First-principles data

4H-carborundum [P6_3mc], tungsten-for-silicon substitution, 4H polytype, charge +1, spin 1/2, on the quasi-cubic site of Si, about Cs symmetry, nucleus: Si with 4 C at 1.88 to 1.89 Å, 3.18 Å from the atom with the most spin by PBEsol on HSE06 geometries => ∫(ρ↑ − ρ↓) dV over the atom's Voronoi cell 0.024 electrons
diamond cubic Si [Fd-3m], vacancy of Si next to interstitial H, charge 0, spin 1/2, about Cs symmetry, nucleus: Si with 4 Si at 2.36 Å, 5.9 Å from the atom with the most spin, mean of 2 alike by DD-PBE0 on HSE06 geometries => ∫(ρ↑ − ρ↓) dV over the atom's Voronoi cell 0.017 electrons
antiferrodistortive strontium titanium trioxide, copper-for-titanium substitution, charge -2, spin 1/2, about C1 symmetry, nucleus: Ti with 6 O at 1.80 to 2.06 Å, 3.86 Å from the atom with the most spin by HSE (remark: some of the distortion may be the host's own) => ∫(ρ↑ − ρ↓) dV over the atom's Voronoi cell 0.004 electrons, PAW-sphere s spin population of the atom 0.001 electrons, site-projected net spin of p character (PAW sphere) 0.001 electrons, d-orbital spin population in the atom's PAW sphere 0.004 electrons
β-Si3N4 [P63/m], Cr on Si's site, charge +1, spin 1/2, about Cs symmetry, nucleus: Cr with 4 N at 1.77 to 1.79 Å, part of the defect and with the most spin by HSE => ∫(ρ↑ − ρ↓) dV over the atom's Voronoi cell 1.182 electrons, PAW-sphere s spin population of the atom 0.014 electrons, site-projected net spin of p character (PAW sphere) 0.008 electrons, d-orbital spin population in the atom's PAW sphere 1.167 electrons
sinoite (disilicon dinitride oxide), titanium-for-silicon substitution, charge -2, spin 1, about C1 symmetry, nucleus: Ti with 1 O at 1.91 Å and 3 N at 2.05 to 2.08 Å, part of the defect and with the most spin by DD-PBE0 on HSE06 geometries (remark: this charge is never the stable one; the ground state is unsure) => ∫(ρ↑ − ρ↓) dV over the atom's Voronoi cell 1.655 electrons
α-quartz SiO2 [P3221], vacancy of Si, charge -1, spin 1/2, about C1 symmetry, nucleus: Si with 4 O at 1.61 to 1.64 Å, 1.64 Å from the atom with the most spin by HSE (remark: this charge is never the stable one) => ∫(ρ↑ − ρ↓) dV over the atom's Voronoi cell 0.000 electrons, PAW-sphere s spin population of the atom -0.004 electrons, site-projected net spin of p character (PAW sphere) -0.007 electrons, d-orbital spin population in the atom's PAW sphere 0.005 electrons
zinc-blende SiGe [F-43m], B on Ge's site next to interstitial H, an ordered alloy, charge -1, spin 1/2, about C3v symmetry, nucleus: Si with 4 Ge at 2.40 Å, 8.09 Å from the atom with the most spin, mean of 3 alike by r2SCAN on HSE06 geometries (remark: this charge is never the stable one; probably depends on the cell's size) => ∫(ρ↑ − ρ↓) dV over the atom's Voronoi cell 0.012 electrons
hafnium(IV) oxide [Pca2_1], oxygen divacancy, charge +1, spin 1/2, on the O site with 3 Hf at a mean 2.10 Å and the O site with 4 Hf at a mean 2.18 Å, about C1 symmetry, nucleus: Hf with 5 O at 2.01 to 2.20 Å, 3.92 Å from the atom with the most spin by HSE (remark: the electron may be partly the host's own) => ∫(ρ↑ − ρ↓) dV over the atom's Voronoi cell 0.155 electrons, site-projected net spin of p character (PAW sphere) 0.003 electrons, d-orbital spin population in the atom's PAW sphere 0.063 electrons